## As3BGa2 (100) in #119, t_film = 3.8 Å
r2SCAN+D3(BJ) results
theoretical Eg: 1.28 eV